When the solute element Sn at the (111)-oriented free surface of Cu (Fm-3m, No. 225) (unreconstructed, with the B step (close-packed, with a triangular microfacet), on the vicinal (332) surface with terraces 11.7 Å wide, one Sn per 7.6 Å of step, with Sn as an adatom on the terrace, in an fcc hollow) is calculated with DFT (PBEsol), the height above the unrelaxed terrace is 2.02 Å and the shortest Sn-Cu distance is 2.56 Å.